Calculated properties

C15 TbMn₂ (space group No. 227) by DFT (r2SCAN) → interband ε2 (0.5 eV) 46, interband ε2 (0.75 eV) 40, interband ε2 (1 eV) 36, interband ε2 (1.25 eV) 33, interband ε2 (1.5 eV) 30, interband ε2 (2 eV) 15
TiTa2Nb5 (space group I4/mmm) by DFT (r2SCAN) → interband ε2 (0.5 eV) 101, interband ε2 (0.75 eV) 36, interband ε2 (1 eV) 20, interband ε2 (1.25 eV) 15, interband ε2 (1.5 eV) 13, interband ε2 (2 eV) 12
La₃NiSn (space group No. 194) by DFT (r2SCAN) → interband ε2 (0.5 eV) 64, interband ε2 (0.75 eV) 49, interband ε2 (1 eV) 25, interband ε2 (1.25 eV) 22, interband ε2 (1.5 eV) 26, interband ε2 (2 eV) 22
Ni₄PtGa₃ (space group No. 51) by DFT (r2SCAN) → interband ε2 (3 eV) 9.1, interband ε2 (5 eV) 9.3
B2 ZrPd by DFT (r2SCAN) → interband ε2 (3 eV) 4.8, interband ε2 (5 eV) 12
Sr₃Cu₄Zn₄ (space group No. 71) by DFT (r2SCAN) → interband ε2 (0.5 eV) 85, interband ε2 (0.75 eV) 38, interband ε2 (1 eV) 31, interband ε2 (1.25 eV) 27, interband ε2 (1.5 eV) 19, interband ε2 (2 eV) 9.8
TiNi₁₀B₃ (space group No. 225) by DFT (r2SCAN) → interband ε2 (3 eV) 15, interband ε2 (5 eV) 7.0
Rh3Tl2S2 (space group R-3m) by DFT (r2SCAN) → interband ε2 (0.5 eV) 16, interband ε2 (0.75 eV) 16, interband ε2 (1 eV) 29, interband ε2 (1.25 eV) 37, interband ε2 (1.5 eV) 29, interband ε2 (2 eV) 13
CaMnRuO₆ (space group No. 149) by r²SCAN+U → interband ε2 (3 eV) 5.8, interband ε2 (5 eV) 3.6
Ba2Ag4Sn5 (space group Immm) by DFT (r2SCAN) → interband ε2 (0.5 eV) 95, interband ε2 (0.75 eV) 53, interband ε2 (1 eV) 29, interband ε2 (1.25 eV) 22, interband ε2 (1.5 eV) 19, interband ε2 (2 eV) 17
ScZrGa (space group No. 107) by DFT (r2SCAN) → interband ε2 (3 eV) 16, interband ε2 (5 eV) 8.3
Sr5Pd2Au (space group I4/mcm) by DFT (r2SCAN) → interband ε2 (0.5 eV) 51, interband ε2 (0.75 eV) 31, interband ε2 (1 eV) 25, interband ε2 (1.25 eV) 19, interband ε2 (1.5 eV) 17, interband ε2 (2 eV) 12